[r2SCAN + spin-orbit coupling] Ir2NiV [P4/mmm]: local orbital moment on Ni for spin quantisation along the c axis = 0.015 μ_B, local orbital moment on Ir for spin quantisation along the c axis = 0.035 μ_B, m_orb(V) for M ∥ a = -0.010 μ_B, m_orb(Ni) for M ∥ a = -0.002 μ_B, m_orb(Ir) for M ∥ a = 0.044 μ_B
[r2SCAN + spin-orbit coupling] CuFeNi3 [P2_1/m]: Fe orbital moment for magnetization along the b axis = 0.055 μ_B, local orbital moment on Fe with [1 0 0.31] as the spin quantisation axis = 0.053 μ_B, local orbital moment on Cu with [1 0 0.31] as the spin quantisation axis = 0.003 μ_B
[r2SCAN + spin-orbit coupling] Ti6NbZn [P4/mmm]: m_orb(Nb) for M ∥ a = -0.006 μ_B
[r2SCAN + spin-orbit coupling] Co2MgSc2 [Immm]: local orbital moment on Co with [0.09 1 0] as the spin quantisation axis = 0.055 μ_B, local orbital moment on Co with [1 −0.05 0] as the spin quantisation axis = 0.048 μ_B
[r2SCAN + spin-orbit coupling] AsFeTi [P4/nmm]: local orbital moment on Fe for spin quantisation along the c axis = 0.054 μ_B, m_orb(Ti) for M ∥ a = -0.012 μ_B, m_orb(Fe) for M ∥ a = 0.055 μ_B
[r2SCAN + spin-orbit coupling] CrO4RbSn [Pm]: local orbital moment on Cr with [0.32 0 1] as the spin quantisation axis = -0.026 μ_B
[r2SCAN + spin-orbit coupling] MnRu2Zr3 [P4/mmm]: local orbital moment on Mn for spin quantisation along the c axis = 0.004 μ_B, m_orb(Mn) for M ∥ a = 0.006 μ_B
[r2SCAN + spin-orbit coupling] CoHfPtRh [Pmmm]: Rh orbital moment for magnetization along the b axis = 0.025 μ_B, Pt orbital moment for magnetization along the b axis = 0.008 μ_B, local orbital moment on Hf for spin quantisation along the c axis = -0.011 μ_B
[r2SCAN + spin-orbit coupling] La2Ru3Zn [R-3m]: local orbital moment on La for spin quantisation along the c axis = -0.005 μ_B, local orbital moment on Ru for spin quantisation along the c axis = 0.047 μ_B, m_orb(Ru) for M ∥ a = 0.044 μ_B
[r2SCAN + spin-orbit coupling] Co2FeLa2 [Immm]: local orbital moment on La with [0 −0.53 1] as the spin quantisation axis = -0.010 μ_B, local orbital moment on Fe with [0 −0.53 1] as the spin quantisation axis = 0.052 μ_B, local orbital moment on Co with [0 −0.53 1] as the spin quantisation axis = 0.066 μ_B, m_orb(La) for M ∥ a = -0.011 μ_B, m_orb(Fe) for M ∥ a = 0.056 μ_B
[r2SCAN + spin-orbit coupling] Ga2Rh3V [P4/mmm]: orbital magnetic moment of vanadium with spins along [110] = -0.003 μ_B
[r2SCAN + spin-orbit coupling] CFe2Hf2Si2 [C2/m]: orbital magnetic moment of hafnium with spins along [3 0 −2] = -0.005 μ_B, orbital magnetic moment of iron with spins along [3 0 −2] = 0.036 μ_B, Hf orbital moment for magnetization along the b axis = -0.004 μ_B, Fe orbital moment for magnetization along the b axis = 0.036 μ_B
[r2SCAN + spin-orbit coupling] Cr2PdRh6 [C2/m]: local orbital moment on Cr with [−0.62 0 1] as the spin quantisation axis = 0.008 μ_B, local orbital moment on Cr with [1 0 0.84] as the spin quantisation axis = 0.017 μ_B, local orbital moment on Pd with [1 0 0.84] as the spin quantisation axis = 0.025 μ_B
[r2SCAN + spin-orbit coupling] CoCrNi14 [Amm2]: m_orb(Cr) for M ∥ a = -0.001 μ_B, Cr orbital moment for magnetization along the b axis = -0.005 μ_B
[r2SCAN + spin-orbit coupling] H2Mn2O5S [Pnma]: local orbital moment on Mn for spin quantisation along the c axis = 0.002 μ_B, Mn orbital moment for magnetization along the b axis = 0.002 μ_B
[r2SCAN + spin-orbit coupling] BaBiFeO6Sr [F-43m]: local orbital moment on Fe for spin quantisation along the c axis = 0.016 μ_B